Simulation summary

At the GGA-PBEsol level, the (10-10) surface of rhombohedral Cu2Sb3 (space group R-3c) (8.1 Å slab) (remark: doubtful: the cells may differ in a second way, such as a distortion that only some of them made, so their differences needn't come from the stated change) shows an electron work function of 4.46 eV.
At the GGA-PBEsol level, the (110) surface of monoclinic La2PdNiCu (space group P21/m) (14.1 Å slab) shows an electron work function of 2.92 eV.
At the LDA level, the (110) surface of tetragonal Zr5Zn4Ga (space group P4/mmm) (4.4 Å slab) shows an electron work function of 3.89 eV.
According to EV93, the (001) surface of tetragonal MgAgBi (space group P4/nmm) (13.7 Å slab) (remark: doubtful) has an electron work function of 3.28 eV.
According to HSE06, the (100) surface of tetragonal LaZnAs2 (space group P4/nmm) (4.1 Å slab) has an electron work function of 4.35 eV.
According to GGA-PBEsol, the (110) surface of tetragonal CaMgLa2 (space group P4mm) (10.4 Å slab) has an electron work function of 2.95 eV.
According to r²SCAN, a thin (100)-oriented layer of HfZrZn4 (~8 Å thick ({11-20} of the parent hexagonal lattice), outermost Zn replaced by Li) has an electron work function of 4.02 eV.
At the vdW-DF-cx level, the (100) surface of tetragonal Ta6CrRu (space group I4/mmm) (11.2 Å slab) shows an electron work function of 4.22 eV.
According to WC, a thin (110)-oriented layer of Sc2ZnGa (thickness ~9 Å, Al replacing the outermost Ga atoms) has an electron work function of 3.84 eV.
According to r²SCAN, the (110) surface of orthorhombic Ca4AgCuN2 (space group Amm2) (5.7 Å slab) has an electron work function of 2.95 eV.
At the LDA level, the (100) surface of monoclinic Au4Ag7Sb (space group C2/m) (13.0 Å slab) shows an electron work function of 4.57 eV.
At the GGA-PBEsol level, the (110) surface of inverse Heusler Mn2CoGe (space group F-43m) (4.0 Å slab) shows an electron work function of 4.33 eV.
According to r²SCAN, the (001) surface of orthorhombic Sc2InN (space group Cmcm) (9.0 Å slab) has an electron work function of 3.37 eV.
At the r²SCAN level, the (110) surface of TaRhCuGa (space group F-43m) (6.5 Å film) shows an electron work function of 4.59 eV.
According to GGA-PBEsol, the (110) surface of cubic AuAgSb (space group F-43m) (13.6 Å slab) has an electron work function of 4.70 eV.
At the HISS+SOC level, the (110) surface of cubic TiRhCuSn (space group F-43m) (4.4 Å slab) shows an electron work function of 4.39 eV.
According to r²SCAN, the (0001) surface of Co3PtNi3 (space group P63/m) (4.1 Å film) has an electron work function of 5.00 eV.
According to r2SCAN+SOC, a neutral Mo-on-S antisite (MoS) (next to 1 Re and 2 Ti) in a sheet of TiMoReS6 (supercell of 27 atoms) (remark: doubtful) has an electron work function of 4.88 eV.
According to r²SCAN, the (101) surface of tetragonal AgCuGa4 (space group P4/mmm) (13.7 Å slab) (remark: doubtful: the cells may differ in a second way, such as a distortion that only some of them made, so their differences needn't come from the stated change) has an electron work function of 4.32 eV.
According to HSE06, the (110) surface of cubic Pd2AuBi (space group Fm-3m) (7.0 Å slab) has an electron work function of 4.60 eV.
At the HSE06 level, the (110) surface of MoRh3Al2 (space group P4/mmm) (6.1 Å film) shows an electron work function of 4.66 eV.
According to HSE06, the (110) surface of ScAuCuGa (space group F-43m) (8.9 Å film) has an electron work function of 3.99 eV.
According to r²SCAN, the (0001) surface of rhombohedral Pt4B (space group R-3m) (15.8 Å slab) has an electron work function of 5.50 eV.
According to HSE06, the (100) surface of GeSiC (space group I41md) (10.0 Å film) has an electron work function of 4.60 eV.